Computed values

r²SCAN predicts that Sr2AuO3 (Immm) has an elastic constant (C11) of 129 GPa, an elastic constant (C12) of 22.4 GPa, an elastic constant (C13) of 50.8 GPa, an elastic constant (C22) of 217 GPa, an elastic constant (C23) of 95.5 GPa and an elastic constant (C33) of 263 GPa.

r²SCAN predicts that TiTa3Ge2C2 (No. 156) has an elastic constant (C11) of 273 GPa, an elastic constant (C12) of 171 GPa, an elastic constant (C13) of 162 GPa, an elastic constant (C33) of 320 GPa, an elastic constant (C44) of 167 GPa and an elastic constant (C14) of 2.9 GPa.

r²SCAN+U predicts that Sr3MgMn2O7 (No. 25) has an elastic constant (C44) of 74.2 GPa, an elastic constant (C55) of 27.9 GPa and an elastic constant (C66) of 89.3 GPa.

r²SCAN+rVV10 predicts that Rh2Se (Cmcm) has an elastic constant (C11) of 188 GPa, an elastic constant (C12) of 25.5 GPa, an elastic constant (C13) of 108 GPa, an elastic constant (C22) of 51.2 GPa, an elastic constant (C23) of 27.2 GPa and an elastic constant (C33) of 216 GPa.

r²SCAN+rVV10 gives Pr2(C2O4)3·6H2O (No. 2) an elastic constant (C44) of 28.5 GPa, an elastic constant (C55) of 17.4 GPa, an elastic constant (C66) of 9.2 GPa, an elastic constant (C14) of 10.0 GPa, an elastic constant (C15) of -12.1 GPa and an elastic constant (C16) of 9.9 GPa.

r²SCAN+U predicts that Ca3Cr2O7 (No. 36) has an elastic constant (C44) of 103 GPa, an elastic constant (C55) of 93.8 GPa and an elastic constant (C66) of 86.0 GPa.

r²SCAN predicts that Sr3Sn2O7 (No. 139) has an elastic constant (C11) of 268 GPa, an elastic constant (C12) of 63.9 GPa, an elastic constant (C13) of 83.3 GPa, an elastic constant (C33) of 263 GPa, an elastic constant (C44) of 74.1 GPa and an elastic constant (C66) of 75.2 GPa.

r²SCAN+rVV10 predicts that K4InCl5 (No. 12) has an elastic constant (C44) of 7.8 GPa, an elastic constant (C55) of 12.6 GPa, an elastic constant (C66) of 18.8 GPa, an elastic constant (C15) of -3.3 GPa, an elastic constant (C25) of -6.8 GPa and an elastic constant (C35) of 9.7 GPa.

r²SCAN predicts that L10 AgAu (P4/mmm) has an elastic constant (C11) of 177 GPa, an elastic constant (C12) of 92.2 GPa, an elastic constant (C13) of 115 GPa, an elastic constant (C33) of 154 GPa, an elastic constant (C44) of 39.6 GPa and an elastic constant (C66) of 16.0 GPa.

r²SCAN gives CrTi3(PO4)6 (No. 146) an elastic constant (C15) of -0.3 GPa.

r²SCAN gives Hf3Pd4 (No. 148) an elastic constant (C15) of 10.0 GPa.

r²SCAN+rVV10 gives ThCl4 (I41/a) an elastic constant (C16) of 5.6 GPa.